Simulation summary

r2SCAN+rVV10 with HSE06 band edges predicts that Pm-3m LuPd(100) on F-43m BN(110) (remark: this method failed a lab check: a barrier's change between two metals on one substrate) has an electron barrier of 2.70 eV and a hole barrier of 3.09 eV. r2SCAN+rVV10 gives Pm-3m FeCo(110) on F-43m GaN(110) (remark: this method failed a lab check: work of separation) a work of separation of 2.48 J/m². r2SCAN+rVV10 with HSE06 band edges gives barium telluride (100) with a LiTa3O8(110) overlayer a valence offset (film less substrate) of -3.54 eV and a conduction offset (film less substrate) of -0.675 eV. r2SCAN+rVV10 gives tin(110) on platinum ditelluride (0001) a work of separation of 0.576 J/m², a shortest distance across of 3.06 Å and a contact potential of 0.0283 eV. r2SCAN+rVV10 with HSE06 band edges predicts that P63/mmc MoS2(0001) on I-42m Cu2CdSnTe4(103) has a valence offset (film less substrate) of -0.890 eV and a conduction offset (film less substrate) of 0.0439 eV. r2SCAN+rVV10 with HSE06 band edges gives a vertical MgPSe3/hafnium disulfide heterostructure of monolayers (remark: this method failed a lab check: barrier for holes) a hole barrier from the lower sheet into the upper of -0.267 eV. r2SCAN+rVV10 with HSE06 band edges gives P63/mmc La(0001) on P3121 GaPO4(0001) (remark: this method failed a lab check: a barrier's change between two metals on one substrate) an electron barrier of 1.18 eV and a hole barrier of 5.53 eV. DFT (r2SCAN) gives TaNbO4 [#80] an energy of formation of -2.83 eV per atom. DFT (r2SCAN) gives the (111) surface plane of TiW7 [#123] a work function of 4.15 eV. r2SCAN+rVV10 with HSE06 band edges gives a palladium(111)/calcium magnesium nitride (0001) stack (remark: this method failed a lab check: a barrier's change between two metals on one substrate) an electron barrier of 2.71 eV and a hole barrier of 0.599 eV. r2SCAN+rVV10 gives niobium phosphide (101) on zirconium silicate (100) (remark: this method failed a lab check: work of separation) a work of separation of 1.49 J/m². r2SCAN+rVV10 predicts that gallium(111) on aluminum fluoride (11-20) has a shortest distance across of 2.43 Å and an interface dipole of -1.30 eV.